{"compound": "substitutional chlorine impurity (Cl_O) in amorphous In-Ga-Zn-O of composition In:Ga:Zn = 1:4:1", "system": "at an O site originally bonded to Ga at 1.83 Å, Ga at 1.92 Å, Ga at 2.15 Å", "method": "HISS", "remark": "a learned potential made the glass; not checked against measurements; one site in one model", "O-vacancy filling reaction energy vs. ½Cl₂ (q_empty = 0, q_filled = +1, EF at CBM, favorable below zero) [eV]": -1.32, "O-vacancy filling reaction energy vs. ½Cl₂ (q_empty = +2, q_filled = +1, EF at CBM, favorable below zero) [eV]": -2.40}
{"compound": "monoclinic HfO2", "space_group": "P21/c", "system": "Se on O's site, on the O site with 3 Hf neighbours at a mean 2.08 Å, net spin 1 μB at charge +1 and 0 μB at charge 0", "method": "HSE06", "remark": "it has rearranged away from the named sites; one charge is never the lowest (negative U)", "transition level ε(+1/0) measured from the VBM [eV]": 1.98, "transition level ε(+1/0) measured down from the CBM [eV]": 3.74}